Calculated properties

## Cu₂FeNi in #99
DFT (PBEsol) results
remark: without LO-TO splitting
top zone-centre optical mode: 287 cm⁻¹

## ordered Ga₀.₆₂₅Al₀.₃₇₅Te₀.₃₇₅Se₀.₆₂₅ in #156, at 1 GPa
MVS results
calculated minimum direct band gap: 1.821 eV